crystal	symmetry	case	theory	remark	energy of substitution [eV]
monoclinic titanium gallium carbide (Ti3GaC)	C2/m, no. 12	Ta dopant on a Ti site (next to 1 C), 1 of 18 replaced	MS1	doubtful: it includes the strain energy of another functional's geometry	0.34
monoclinic CuAlSSe	Cc, no. 9	As dopant on a S site, 1 of 10 replaced	r²SCAN+D3(BJ)-ATM	-	2.30
monoclinic Bi2S3O12	C2/c, no. 15	Nb dopant on a S site (site 1 of 2), 1 of 6 replaced	r²SCAN+D3(BJ)-ATM	doubtful: the cell isn't fully relaxed	-1.34
orthorhombic ordered Hg0.25Zn0.75Te	Pmn21, no. 31	Ga dopant on a Hg site, 1 of 4 replaced	PET-OMAD-S (machine-learned potential)	-	-0.04
monoclinic strontium calcium lead selenide (Sr2CaPbSe4)	P2/m, no. 10	Bi dopant on a Pb site, 1 of 4 replaced	r²SCAN+rVV10	-	2.09
monoclinic Y-Ir-Pd compound Y3Ir2Pd	C2/m, no. 12	Cd dopant on a Pd site, 1 of 4 replaced	SevenNet-l3i5 (machine-learned potential)	-	1.24
NbTe4	C2/c	Lu substituting for Nb, 1 in 6	vdW-DF2	-	-1.82
YPt4Ga2Al	R-3m	Pd substituting for Pt (4-fold site), 1 in 16	PET-OMAD-S (machine-learned potential)	-	0.35
cubic Zn-Sn compound ZnSn2	Fm-3m, no. 225	Cu dopant on a Zn site, 1 of 8 replaced	r²SCAN+SOC	-	-0.15
tetragonal Ti-Ir-Rh-In compound TiIrRhIn	I-4m2, no. 119	Sn dopant on an In site, 1 of 8 replaced	LDA	doubtful: it includes the strain energy of another functional's geometry	-0.24
orthorhombic cerium cobalt silicide (CeCoSi2)	Cmcm, no. 63	Ge dopant on a Si site (3-fold site), 1 of 16 replaced	SOGGA	-	0.17
CdZn3Se4	Pmm2	Li substituting for Zn (site 2 of 2), 1 in 12	mBEEF	doubtful: it includes the strain energy of another functional's geometry	0.08
Hf3Rh2In3	P31m	Zn substituting for In, 1 in 18	HSE06	-	0.27
Ta4FeP	P4/mcc	W substituting for Ta, 1 in 16	PBEsol	-	0.43
stannite Cu2HgGeS4	I-42m	Pb substituting for Hg, 1 in 4	HSE06	doubtful: it includes the strain energy of another functional's geometry	0.23
hexagonal titanium indium nitride (Ti2InN)	P63/mmc, no. 194	Zr dopant on a Ti site, 1 of 16 replaced	PET-OMat-S (machine-learned potential)	-	0.20